Calculated properties

r2SCAN meta-GGA run on Ca-Ni-Al compound CaNi₇Al₈ in R3m, No. 160 finished: mass density = 5.01 g/cc, energy relative to competing phases = 42 meV per atom, E_coh = 4.55 eV/atom, electronic density of states at the Fermi level N(EF) = 0.45 per eV per atom
LAK run on Sr₁₈Zn₃₅Si₃P₃₄ in P3m1, No. 156 finished: mass density = 4.33 g/cc, energy relative to competing phases = 29 meV per atom
DFT (PBEsol) run on Y-Ru compound Y₅Ru₃ in P6₃/mcm, No. 193 finished: mass density = 6.96 g/cc, energy relative to competing phases = 26 meV per atom, electronic density of states at the Fermi level N(EF) = 0.79 per eV per atom
r2SCAN meta-GGA run on Hf₄Ru₅Si (hafnium ruthenium silicide) in R3̄m, No. 166 finished: mass density = 12.95 g/cc, energy relative to competing phases = 32 meV per atom, E_coh = 6.98 eV/atom, electronic density of states at the Fermi level N(EF) = 0.06 per eV per atom
r2SCAN meta-GGA run on NaSr5GeSe5 in Amm2 finished: mass density = 4.24 g/cc, energy relative to competing phases = 52 meV per atom, E_coh = 4.18 eV/atom
r2SCAN meta-GGA run on La3AlN in P63/mmc finished: mass density = 5.71 g/cc, energy relative to competing phases = 32 meV per atom, E_coh = 4.89 eV/atom, electronic density of states at the Fermi level N(EF) = 0.57 per eV per atom
r2SCAN+D4 run on SiTeS in P21/c finished: mass density = 3.64 g/cc, energy relative to competing phases = 16 meV per atom
r2SCAN+rVV10 run on Li-Co-Ga compound LiCoGa₂ in Fm3̄m, No. 225 finished: mass density = 7.01 g/cc, energy relative to competing phases = 61 meV per atom, E_coh = 3.40 eV/atom, electronic density of states at the Fermi level N(EF) = 0.50 per eV per atom
r2SCAN+rVV10 run on Ba₂Ru₃Ge₃ (barium ruthenium germanide) in P6₃/mcm, No. 193 finished: mass density = 6.28 g/cc, energy relative to competing phases = 575 meV per atom, E_coh = 4.54 eV/atom, electronic density of states at the Fermi level N(EF) = 0.61 per eV per atom
DFT (PBEsol) run on HfZr4N in C2/c finished: mass density = 8.00 g/cc, energy relative to competing phases = 26 meV per atom, electronic density of states at the Fermi level N(EF) = 0.73 per eV per atom
r2SCAN+rVV10 run on SF₆ in P3̄m1, No. 164 finished: mass density = 2.92 g/cc, energy relative to competing phases = -664 meV per atom, E_coh = 3.16 eV/atom; vs measured: SF6 (phase not stated): density 2.51 g/cm³ (solid)
r2SCAN+rVV10 run on AgMoO₂(AsO₄) in Pna2₁, No. 33 finished: mass density = 5.33 g/cc, energy relative to competing phases = 9 meV per atom, E_coh = 4.76 eV/atom